Simulation summary

crystal; symmetry; system; measured; theory; result
Pt2NbS6; C2/m; -; -; r²SCAN+rVV10; electronic DOS in a window of about ±0.2 eV centered on the Fermi energy 0.564 states/eV per atom
ordered In0.75Al0.25P; R-3m; +1.5% uniaxial strain parallel to [0001]; -; r²SCAN; "strain-induced change in total energy 1.385 meV per atom; applied uniaxial stress (σ > 0 for tension) 1.595 GPa"
Mg4Nb2O9; P3; -; -; MACE-MPA-0 (machine-learned potential); energy relative to the ordered P-3c1 structure 92.11 meV per atom
GeSe2; I-42d; constrained to the GeS2 lattice; unstrained GeSe2 (amorphous): shear modulus = 11 GPa, Young's modulus = 27.5 GPa; PET-MAD-S 1.6 (machine-learned potential); "isotropic shear modulus μ (Hill approximation) 16.77 GPa; VRH-averaged elastic modulus E 43.93 GPa; elastic stiffness constant C11 64.44 GPa; elastic stiffness constant C12 10.73 GPa; elastic stiffness constant C13 42.84 GPa; elastic stiffness constant C33 58.27 GPa"